VPdCaO5 in P-1 by DFT (r2SCAN) → Bader partial charge averaged over Ca sites 1.65 e, Bader partial charge averaged over Pd sites 1.31 e, Bader partial charge averaged over V sites 2.24 e, Bader partial charge averaged over O sites -1.04 e
Ti3Se2S4 in P3m1 by r²SCAN+rVV10 → G 27.7 GPa, Young's modulus (Y) 67.5 GPa, Poisson's ratio (μ) 0.22, mass per unit volume 3.92 g/cm3, bulk modulus −V(∂P/∂V) 32.8 GPa, universal anisotropy index (5G_V/G_R + K_V/K_R − 6) 3.3
In5RuLa in P4/mmm by DFT (r2SCAN) → Bader partial charge averaged over La sites 1.25 e, Bader partial charge averaged over Ru sites -0.90 e, Bader partial charge averaged over In sites -0.07 e
In2PtLa8 in C2/m by DFT (r2SCAN) → volume-normalised absorption cross-section of a small spherical particle in water over 400–700 nm 15 μm²/μm³, volume-normalised absorption cross-section of a small spherical particle in water over 700–1350 nm 4.1 μm²/μm³
CsBiFeCl6 in C2 by hybrid DFT (HSE06) → largest unsigned sphere-projected magnetic moment among iron sites 3.63 Bohr magnetons
GaY5Se5 in C2/m by r²SCAN+rVV10 → Y 4d electron count per atom (filled states) 1.9, Ga 4s electron count per atom (filled states) 1.2, Ga 4s-band center vs. E_F (occupied states) -5.84 eV, Ga 4p electron count per atom (filled states) 2.6, Ga 4p-band center vs. E_F (occupied states) -0.85 eV, Se 4p electron count per atom (filled states) 4.7
Pt2CaSi in Pnma by DFT (r2SCAN) → Pt 5d electron count per atom (filled states) 9.2, Pt 5d-band center vs. E_F (occupied states) -3.46 eV, Si 3p electron count per atom (filled states) 3.1, Si 3p-band center vs. E_F (occupied states) -4.07 eV
LaRbF4 in P4/mmm by DFT (r2SCAN) → mean atoms-in-molecules (AIM) basin volume for Rb 24.6 Å^3, mean atoms-in-molecules (AIM) basin volume for La 18.3 Å^3, mean atoms-in-molecules (AIM) basin volume for F 15.7 Å^3
Sn3GaIr4Y2 in P-4m2 by DFT (r2SCAN) → interband imaginary permittivity ε″ at 0.5 eV 54, interband imaginary permittivity ε″ at 0.75 eV 41, interband imaginary permittivity ε″ at 1 eV 27, interband imaginary permittivity ε″ at 1.25 eV 24, interband imaginary permittivity ε″ at 1.5 eV 20, interband imaginary permittivity ε″ at 2 eV 16
CaSeO3 in P21/c by r²SCAN+rVV10 → E_f -2.04 eV/atom
Al2Cu2PtRhTi2 in P-4m2 by DFT (r2SCAN) → 3d-projected local density of states at the Fermi level per eV per titanium atom 1.56, 4d-projected local density of states at the Fermi level per eV per rhodium atom 0.39, 5d-projected local density of states at the Fermi level per eV per platinum atom 0.21, 3d-projected local density of states at the Fermi level per eV per copper atom 0.31, 3p-projected local density of states at the Fermi level per eV per aluminum atom 0.40
LiBH2 in Cm by hybrid DFT (HSE06) → calculated smallest valence-to-conduction band separation at the same k-point 3.75 eV, bandgap calculated with spin–orbit coupling (SOC) 3.43 eV
OsTl2F6 in P-3m1 by DFT (r2SCAN) → energy offset ΔE to the next same-spin valence band 0.56 eV
ZnFe14Cr in Cmmm by DFT (r2SCAN) → 3d-projected local density of states at the Fermi level per eV per chromium atom 0.70, 3d-projected local density of states at the Fermi level per eV per iron atom 0.44, 3d-projected local density of states at the Fermi level per eV per zinc atom 0.012
Zn8Ag6Mg in R-3 by DFT (r2SCAN) → width of the energy range where the principal components of Re ε differ in sign 0.00 eV, average interband ε₂ between 800 and 2500 nm 61
Ga4Co2Fe in I4/mmm by DFT (r2SCAN) → stiffness matrix element C11 207 GPa, stiffness matrix element C12 88.5 GPa, stiffness matrix element C13 102 GPa, stiffness matrix element C33 202 GPa, stiffness matrix element C44 104 GPa, stiffness matrix element C66 103 GPa
Sn2Pt2NbLa in Pmn21 by DFT (r2SCAN) → principal component of the electric field gradient at the lanthanum site -5.58 ×10²¹ V/m², quadrupole asymmetry parameter for lanthanum 0.13, absolute value of eQV_zz/h at the lanthanum nucleus 27.8 MHz, position of the highest-frequency peak in the lanthanum NQR spectrum 5.94 MHz, principal component of the electric field gradient at the niobium site 2.44 ×10²¹ V/m², quadrupole asymmetry parameter for niobium 0.00
C14H13N2O6V in P-1 by r²SCAN+rVV10 → m_e* 31.00 m₀
PtNi2Y6 in Immm by DFT (r2SCAN) → worst-axis ρ_0λ 62.1 ×10⁻¹⁶ Ω m²
ilmenite BiNaO3 by DFT (r2SCAN) → m_n* parallel to the (001) plane 0.37 m₀, electron mass parallel to the c-axis 0.52 m₀
MnNbSi in P-62m by DFT (r2SCAN) → E_f -0.60 eV/atom
ScAuTe2 in P21/c by r²SCAN+rVV10 → Bader partial charge averaged over Au sites -0.61 e, Bader partial charge averaged over Sc sites 1.67 e, Bader partial charge averaged over Te sites -0.53 e
ZnCdS2 in P-4m2 by hybrid DFT (HSE06) → calculated smallest valence-to-conduction band separation at the same k-point 2.54 eV, bandgap calculated with spin–orbit coupling (SOC) 2.52 eV
Au5CaGe2 in Immm by DFT (r2SCAN) → 3d-projected local density of states at the Fermi level per eV per calcium atom 0.24, 5d-projected local density of states at the Fermi level per eV per gold atom 0.091, 4s-projected local density of states at the Fermi level per eV per germanium atom 0.061, 4p-projected local density of states at the Fermi level per eV per germanium atom 0.43
Cs2TlYBr6 in P21/c by r²SCAN with spin–orbit coupling → electronic band gap at the r2SCAN+SOC level 3.73 eV
Sn2In9Sr3 in Immm by DFT (r2SCAN) → Bader partial charge averaged over Sr sites 1.37 e, Bader partial charge averaged over In sites -0.35 e, Bader partial charge averaged over Sn sites -0.47 e
ZnMgK2F6 in P4/mmm by DFT (r2SCAN) → Bader partial charge averaged over K sites 0.89 e, Bader partial charge averaged over Mg sites 1.79 e, Bader partial charge averaged over Zn sites 1.52 e, Bader partial charge averaged over F sites -0.85 e
IrNiYLa in Amm2 by DFT (r2SCAN) → DOS at the Fermi level 0.59 per eV per atom
HfScSb2 in R-3m by DFT (r2SCAN) → E_f -0.81 eV/atom
W2NbMnLi4O12 in P1 by r²SCAN+U → bandgap calculated with spin–orbit coupling (SOC) 0.83 eV
SrCa in P4/nmm by DFT (r2SCAN) → DOS at the Fermi level 0.88 per eV per atom
SrRhGeH in P4/nmm by DFT (r2SCAN) → volume 18.3 Å3/atom